First-principles data

rhombohedral NH<sub>4</sub>Zr<sub>2</sub>(PO<sub>4</sub>)<sub>3</sub> (R3c)
functional: r2SCAN
average Bader charge of N: -1.12 e
average Bader charge of H: 0.50 e
average Bader charge of Zr: 2.83 e
average Bader charge of P: 3.91 e
average Bader charge of O: -1.52 e

monoclinic HfZrTiNiPd<sub>3</sub>As<sub>4</sub> (Pm)
functional: r2SCAN
Hf 5d projected DOS at the Fermi level (states/eV per Hf atom): 0.11
Zr 4d projected DOS at the Fermi level (states/eV per Zr atom): 0.13
Ti 3d projected DOS at the Fermi level (states/eV per Ti atom): 0.30
Ni 3d projected DOS at the Fermi level (states/eV per Ni atom): 0.14
Pd 4d projected DOS at the Fermi level (states/eV per Pd atom): 0.056
As 4s projected DOS at the Fermi level (states/eV per As atom): 0.003

hexagonal Lu<sub>5</sub>Ir<sub>3</sub> (P6<sub>3</sub>/mcm)
functional: r2SCAN
L* (CIELAB colour): 78
redness (a*): 7
CIELAB yellow-blue coordinate b*: 0.00
C* value in CIELAB color space: 7

monoclinic C<sub>32</sub>H<sub>28</sub>CaO<sub>14</sub>PbS<sub>4</sub> (C2/m)
functional: r²SCAN+rVV10
valence-band density-of-states effective mass: 9.6 m_0
effective density of states in the valence band at room temperature: 7.5e+20 cm^-3
VB1–VB2 splitting: 0.59 eV

Zr2Fe3Co (P63/mmc)
functional: r2SCAN
L* (CIELAB colour): 82
redness (a*): -1
CIELAB yellow-blue coordinate b*: 5
C* value in CIELAB color space: 5

NiRu4Ir7 (P-1)
functional: r2SCAN
average Bader charge of Ni: 0.29 e
average Bader charge of Ru: 0.27 e
average Bader charge of Ir: -0.20 e

tetragonal Y<sub>2</sub>PtIn (P4/mmm)
functional: r2SCAN
Fermi-level density of states g(E<sub>F</sub>) in the presence of SOC: 0.53 per eV per atom

Ir₄CuB₃ (iridium copper boride) (No. 47)
functional: r2SCAN
average Bader volume of Ir: 15.4 Å3
average Bader volume of Cu: 10.7 Å3
average Bader volume of B: 6.0 Å3

monoclinic Ag<sub>2</sub>CrF<sub>7</sub> (C2/c)
functional: r²SCAN+U
elastic tensor component C<sub>11</sub>: 172 GPa
elastic tensor component C<sub>12</sub>: 73.1 GPa
elastic tensor component C<sub>13</sub>: 31.4 GPa
elastic tensor component C<sub>22</sub>: 111 GPa
elastic tensor component C<sub>23</sub>: 33.2 GPa
elastic tensor component C<sub>33</sub>: 76.0 GPa

Zr3RhPd2 (Cmmm)
functional: r2SCAN
imaginary part of the interband dielectric function at 3 eV: 8.0
imaginary part of the interband dielectric function at 5 eV: 13

orthorhombic Ca<sub>2</sub>Al<sub>3</sub>Si<sub>4</sub> (Cmc2<sub>1</sub>)
functional: r2SCAN
plasma energy: 3.77 eV
root-mean-square Fermi velocity: 5.81 ×10⁵ m/s
ρ·λ: 22.3 ×10⁻¹⁶ Ω m²
min. plasma freq.: 2.50 eV
maximum plasma energy ħω_p: 4.59 eV
electrical resistivity times electron mean free path (ρ·λ) for transport along the best axis: 16.1 ×10⁻¹⁶ Ω m²

RbNaPoCl6 (P312)
functional: r²SCAN+rVV10
formation energy per atom: -1.54 eV per atom

orthorhombic Ti<sub>5</sub>Pd<sub>6</sub>Cu (Immm)
functional: r2SCAN
plasma energy: 2.66 eV
root-mean-square Fermi velocity: 2.30 ×10⁵ m/s
ρ·λ: 19.6 ×10⁻¹⁶ Ω m²
min. plasma freq.: 2.49 eV
maximum plasma energy ħω_p: 2.74 eV
electrical resistivity times electron mean free path (ρ·λ) for transport along the best axis: 17.1 ×10⁻¹⁶ Ω m²

KTlCeBr6 (P42nm)
functional: r²SCAN+rVV10
distance to the convex hull: 63 meV atom⁻¹
cohesive energy E<sub>c</sub>: 3.44 eV per atom
density: 3.97 g/cc
ΔH<sub>f</sub> (incl. SOC): -1.591 eV per atom

RbAgSe (P63/mmc)
functional: r²SCAN+rVV10
formation energy per atom: -0.80 eV per atom

triclinic Mo<sub>2</sub>O<sub>2</sub>(PO<sub>4</sub>)(P<sub>2</sub>O<sub>7</sub>) (P-1)
functional: r²SCAN+U
effective mass of electrons: 6.80 m_0

triclinic C<sub>18</sub>H<sub>16</sub>CdN<sub>14</sub>O<sub>2</sub> (P-1)
functional: r²SCAN+rVV10
elastic tensor component C<sub>44</sub>: 23.9 GPa
elastic tensor component C<sub>55</sub>: 6.7 GPa
elastic tensor component C<sub>66</sub>: 8.4 GPa
elastic tensor component C<sub>14</sub>: 2.1 GPa
elastic tensor component C<sub>15</sub>: -0.1 GPa
elastic tensor component C<sub>16</sub>: -1.4 GPa

hexagonal LaF<sub>3</sub> (P6<sub>3</sub>cm)
functional: r2SCAN
average Bader volume of La: 16.9 Å3
average Bader volume of F: 12.6 Å3

cubic CaLaAgIn (F-43m)
functional: r2SCAN
unscreened intraband plasma energy: 3.93 eV
energy of the lowest plasmon mode: 10.50 eV
plasmonic quality factor −ε<sub>1</sub>/ε<sub>2</sub> at 633 nm: 0.05
solar absorptance of an opaque sample: 44 %
luminous transmittance of a 10 nm thick film: 25 %
interband ε<sub>2</sub> averaged over 800–2500 nm: 22

tetragonal MgPd<sub>5</sub>Ga (P4/mmm)
functional: r2SCAN
Pd 4d projected DOS at the Fermi level (states/eV per Pd atom): 0.35
Ga 4s projected DOS at the Fermi level (states/eV per Ga atom): 0.073
Ga 4p projected DOS at the Fermi level (states/eV per Ga atom): 0.46

tetragonal Zr<sub>4</sub>AlGe<sub>7</sub> (I-4m2)
functional: r2SCAN
unscreened intraband plasma energy: 2.71 eV
lowest unscreened intraband plasma energy over electric-field directions: 1.83 eV
energy of the lowest plasmon mode: 17.69 eV
solar absorptance of an opaque sample: 43 %
luminous transmittance of a 10 nm thick film: 16 %
spectral width of the indefinite-permittivity range: 0.00 eV

orthorhombic Na<sub>2</sub>EuInSb<sub>2</sub> (Pmc2<sub>1</sub>)
functional: HSE06
calculated band gap E<sub>g</sub>: 0.00 eV

rhombohedral Sc<sub>3</sub>Au<sub>2</sub>Al<sub>7</sub> (R-3m)
functional: r2SCAN
shear modulus G: 65.2 GPa
E: 162 GPa
Poisson ratio (ν): 0.24
density: 5.60 g/cc
B: 105 GPa
Ranganathan–Ostoja-Starzewski anisotropy index: 0.05

tetragonal C<sub>2</sub>HK<sub>5</sub>N<sub>4</sub> (P4/ncc)
functional: HSE06
calculated band gap E<sub>g</sub>: 5.27 eV